Simulation summary

| Crystal | System | Functional | Remark | Result |
|---|---|---|---|---|
| P63/mcm Sc5Si3(0001) on Fm-3m CaF2(111) | - | r2SCAN+rVV10 | this method failed a lab check: work of separation | work of separation per unit area 0.80 J m-2 |
| tetragonal Ba2ZnN2 (001) with a tetragonal FeNi (001) overlayer | - | r2SCAN+rVV10 with HSE06 band edges | this method failed a lab check: a barrier's change between two metals on one substrate | n-type barrier height 0.94 eV; p-type barrier height 0.25 eV |
| YH2 contact on β-Ga2O3 (100) | - | DFT-r2SCAN | - | interfacial energy -5.23 J m-2 |
| interfacial Bi_Ge or Bi_Si defect in the Ge/Si(111) heterostructure | 1.95×10¹⁴ per cm² | DFT-HSE06 | - | impurity energy at the interface relative to the Si interior 0.00 eV; impurity energy at the interface relative to the Ge interior -0.19 eV; solute energy difference (germanium interior minus silicon interior) 0.19 eV |